With DFT (PBEsol), we obtain for AgInZnZr in Cmm2 a density of states within about 0.4 eV of the Fermi level of 0.462 states/eV per atom and a highest zone-centre vibration of the computed cell of 203.9 cm⁻¹.

With DFT (PBEsol), we obtain for La2MgO6Si in I4/m (+1.2% equibiaxial strain in (001)) (remark: without LO-TO splitting) a highest zone-center phonon of 749 cm⁻¹.

With hybrid DFT (HSE06), we obtain for Ga3NiSi2Y3 in P-62m a formation energy of -0.77 eV per atom.

Calculations on NaRbS2Zn in C2/c with HSE06+BSE yield a refractive index at 589 nm with excitons of 2.263.

Calculations on Na2LiGaF6 in Fm-3m with SevenNet-0 (machine-learned potential) yield a formation energy of -2.74 eV per atom.

With LDA (VWN), we obtain for Au4Hf in I4/m (under uniaxial strain of +0.5% in the [001] direction) a density of states within about 0.2 eV of the Fermi level of 0.283 states/eV per atom.

With AM05, we obtain for HfMg2N4Zr in P2/m (remark: doubtful) an electron effective mass of 0.34 electron masses.

Calculations on Co2Gd2Mn in Immm with MACE-MPA-0 (machine-learned potential) yield a lowest optical phonon at the zone centre (negative if imaginary) of 82.79 cm⁻¹.

With PET-OMat-S (machine-learned potential), we obtain for MgS2Te2Zn3 in C2 (under uniaxial strain of +0.8% in the [100] direction) (remark: without LO-TO splitting) a highest zone-center phonon of 332 cm⁻¹.

With PET-OMat-S (machine-learned potential), we obtain for AlMo4Pt3 in Amm2 (remark: without LO-TO splitting) a highest zone-center phonon of 304 cm⁻¹.

With DFT (PBEsol), we obtain for Pb4S5Zn in I-4m2 a hole mass (harmonic mean over directions) of 0.635 m_e.

Calculations on Al7As6N in R3m with DFT (PBEsol) yield a volume of 20.9 Å³ per atom.

Calculations on AlCa3N3 in P4/mmm (under uniaxial strain of +2% in the [001] direction) with PET-OMAD-S (machine-learned potential) yield a volume of 16.0 Å³ per atom.

With PET-MAD-S 1.6 (machine-learned potential), we obtain for Hg3S2Te2Zn in Pmm2 (same cell size and shape as Cd3ZnS2Te2) a lowest optical phonon at the zone centre (negative if imaginary) of 15.44 cm⁻¹.

With DFT (r2SCAN), we obtain for FeLa3Sn in P4mm a density of states within about 0.2 eV of the Fermi level of 0.504 states/eV per atom.

Calculations on AsBSi2 in I-42d (same cell size and shape as BSi2P) with DFT (r2SCAN) yield a theoretical band gap of 0.15 eV.